{"formula": "low-density amorphous InGaZnO4 (5.24 g/cm³)", "case": "O atom (neighbours In at 2.13 Å (which has 5 O), In at 2.16 Å (5 O), In at 2.17 Å (4 O), In at 2.23 Å (6 O); 3.47 Å from the defect) at an O vacancy (charge +1; the missing O was bonded to 1 In and 2 Zn; nearest metals Zn at 2.0 Å, In at 2.2 Å, Zn at 2.9 Å, Ga at 3.1 Å and Ga at 3.3 Å)", "xc": "HSE06 on r2SCAN geometries", "remark": "not checked against measurements; a learned potential made the glass; it may ionize in a larger cell; this form is never the stable one in HSE06", "¹⁷O isotropic hyperfine coupling constant [MHz]": -108, "principal ¹⁷O HFCC (smallest in magnitude) [MHz]": -103, "intermediate-magnitude principal value of the ¹⁷O hyperfine tensor [MHz]": -104, "¹⁷O hyperfine principal value (largest in magnitude) [MHz]": -118}
{"formula": "amorphous In-Zn oxide (In:Zn = 1:1)", "case": "O atom (neighbours Zn at 2.10 Å (which has 4 O), In at 2.11 Å (5 O), In at 2.16 Å (6 O), In at 2.25 Å (5 O); 2.43 Å from the defect) at interstitial H (charge 0; as H on metal; nearest metals Zn at 1.8 Å, Zn at 1.8 Å, In at 2.9 Å, In at 3.0 Å and Zn at 3.2 Å)", "xc": "HSE06 on r2SCAN geometries", "remark": "a learned potential made the glass; the structure isn't a minimum in HSE06; this form is never the stable one in HSE06", "¹⁷O isotropic hyperfine coupling constant [MHz]": -27.9, "principal ¹⁷O HFCC (smallest in magnitude) [MHz]": -12.4, "intermediate-magnitude principal value of the ¹⁷O hyperfine tensor [MHz]": -12.5, "¹⁷O hyperfine principal value (largest in magnitude) [MHz]": -58.7}
{"formula": "amorphous GaZnO_x (Ga/Zn = 2/1)", "case": "O atom (neighbours Ga at 1.84 Å (which has 3 O), Zn at 1.92 Å (4 O), Ga at 2.18 Å (5 O); 2.02 Å from the defect) at an O vacancy holding one H (charge 0; as H on metal; the missing O was bonded to 2 Ga and 1 Zn; nearest metals Zn at 1.8 Å, Ga at 1.8 Å, Ga at 2.4 Å, Ga at 3.0 Å and Ga at 3.3 Å)", "xc": "r²SCAN", "remark": "not checked against measurements; a learned potential made the glass; this form is never the stable one in HSE06", "¹⁷O isotropic hyperfine coupling constant [MHz]": -73.0, "principal ¹⁷O HFCC (smallest in magnitude) [MHz]": -50.0, "intermediate-magnitude principal value of the ¹⁷O hyperfine tensor [MHz]": -50.0, "¹⁷O hyperfine principal value (largest in magnitude) [MHz]": -119}